First-principles data

Cl-covered Cu(111) at a coverage of 9.1 Cl atoms/nm², starting from the clean surface, removal of one surface atom as CuCl(g), cell area 0.66 nm² by r2SCAN+rVV10 (remark: not checked against measurements; an upper bound) => energy of removal at the most favourable site found, using surface ligands where any are needed 2.58 eV
initially bare Al(110), after adsorbing 8.9 S per nm², removal of one surface atom as Al(g), 0.90 nm² cell by rev-vdW-DF2//r2SCAN+rVV10 (remark: not checked against measurements; a rebuilt layer, which a real surface needn't reach; an upper bound) => energy of removal at the most favourable site found, using surface ligands where any are needed 3.14 eV
TiN(111), with a full layer of O in the places of the next N, after adsorbing 3.2 F per nm², removal of one surface atom as TiF(g), cell area 0.93 nm² by RPBE//r2SCAN+rVV10 (remark: not checked against measurements; a rebuilt layer, which a real surface needn't reach; an upper bound) => energy of removal at the most favourable site found, using surface ligands where any are needed 7.20 eV
partially F-substituted Si(100)-(2×1):Cl (one Cl per dimer atom, 3.4 Cl nm⁻² exchanged for F), removal of one surface atom as SiF2(g), cell area 1.18 nm² by RPBE//r2SCAN+rVV10 (remark: not checked against measurements; an upper bound) => energy of removal at the most favourable site found, using surface ligands where any are needed 4.24 eV
initially bare Mo(110), after adsorbing 4.8 F per nm², removal of one surface atom as Mo(g), 0.84 nm² cell by r2SCAN+rVV10 (remark: not checked against measurements; an upper bound) => energy of removal at the most favourable site found, using surface ligands where any are needed 6.16 eV
rearranged configuration of a-Al2O3 with surface OH after HCl adsorption at 0.9 molecules/nm², removal of one surface atom as H2O(g), cell area 1.11 nm² by RPBE//r2SCAN+rVV10 (remark: not checked against measurements; a rebuilt layer, which a real surface needn't reach; an upper bound; one patch of a glass that a learned potential made) => energy of removal at the most favourable site found, using surface ligands where any are needed 0.62 eV
initially clean m-HfO2(001) with 11.4 HCl/nm² adsorbed (rearranged structure), removal of one surface atom as H2O(g), cell area 1.05 nm² by r2SCAN+rVV10 (remark: not checked against measurements; a rebuilt layer, which a real surface needn't reach; an upper bound) => energy of removal at the most favourable site found, using surface ligands where any are needed 1.00 eV
initially bare amorphous InGaZnO4, after adsorbing 7.7 HBr per nm², removal of one surface atom as H2O(g), 1.16 nm² cell by HSE06//r2SCAN+rVV10 (remark: not checked against measurements; a rebuilt layer, which a real surface needn't reach; an upper bound; one patch of a glass that a learned potential made) => energy of removal at the most favourable site found, using surface ligands where any are needed 1.51 eV
Si0.5Ge0.5(100)-2×1 with one H per dimer atom, post-replacement of 4.9 H/nm² with F, removal of one surface atom as SiF4(g), cell area 1.23 nm² by HSE06//r2SCAN+rVV10 (remark: not checked against measurements; a rebuilt layer, which a real surface needn't reach; an upper bound; one random arrangement of the alloy) => energy of removal at the most favourable site found, using surface ligands where any are needed 1.90 eV
Br-covered Ir(111) at a coverage of 1.3 Br atoms/nm², starting from the clean surface, removal of one surface atom as Ir(g), cell area 0.76 nm² by rev-vdW-DF2//r2SCAN+rVV10 (remark: not checked against measurements; an upper bound) => energy of removal at the most favourable site found, using surface ligands where any are needed 8.97 eV
I-covered Pt(111) at a coverage of 7.5 I atoms/nm², starting from the clean surface, removal of one surface atom as PtI2(g), cell area 0.80 nm² by r2SCAN+rVV10 (remark: not checked against measurements; a rebuilt layer, which a real surface needn't reach; an upper bound) => energy of removal at the most favourable site found, using surface ligands where any are needed 3.52 eV
Cl-covered W(110) at a coverage of 10.6 Cl atoms/nm², starting from the clean surface, removal of one surface atom as WCl4(g), cell area 0.85 nm² by rev-vdW-DF2//r2SCAN+rVV10 (remark: not checked against measurements; an upper bound) => energy of removal at the most favourable site found, using surface ligands where any are needed 6.40 eV
initially bare AlN(10-10), after adsorbing 4.3 HCl per nm², removal of one surface atom as AlCl3(g), 0.93 nm² cell by rev-vdW-DF2//r2SCAN+rVV10 (remark: not checked against measurements; an upper bound) => energy of removal at the most favourable site found, using surface ligands where any are needed 6.94 eV
initially unpassivated, dimerized germanium (100) in the buckled p(2×2) structure, after taking up 4.7 HF per nm² by adsorption, removal of one surface atom as GeF2(g), cell area 1.28 nm² by r2SCAN+rVV10 (remark: not checked against measurements; a rebuilt layer, which a real surface needn't reach; an upper bound) => energy of removal at the most favourable site found, using surface ligands where any are needed 2.43 eV
(0001)-oriented GaN with OH (θ = 0.75) and H2O (θ = 0.25) preadsorbed on separate top Ga atoms, plus HF adsorbed at an areal density of 5.7 × 10¹⁴ cm⁻², removal of one surface atom as NH3(g), cell area 1.05 nm² by r2SCAN+rVV10 (remark: not checked against measurements; a rebuilt layer, which a real surface needn't reach; an upper bound; the polar slab has an unscreened field; the starting surface has a lower form) => energy of removal at the most favourable site found, using surface ligands where any are needed 2.33 eV
initially bare MgO(100), after replacing 5.7 O per nm² by 2 F each, removal of one surface atom as MgF2(g), 1.41 nm² cell by HSE06//r2SCAN+rVV10 (remark: not checked against measurements; a rebuilt layer, which a real surface needn't reach; an upper bound) => energy of removal at the most favourable site found, using surface ligands where any are needed 5.19 eV
pristine rutile TiO2(110) after adsorption of 5.2 HCl/nm², removal of one surface atom as TiCl4(g), cell area 1.15 nm² by rev-vdW-DF2//r2SCAN+rVV10 (remark: not checked against measurements; a rebuilt layer, which a real surface needn't reach; an upper bound; sensitive to the slab's thickness) => energy of removal at the most favourable site found, using surface ligands where any are needed 3.38 eV